Task: estimate the HSE06@PBE result for a (010)-oriented surface of GaAlAsSb (Cm) (4.2 Å film).
Answer: calculated smallest valence-to-conduction band gap at the same k-point 2.251 eV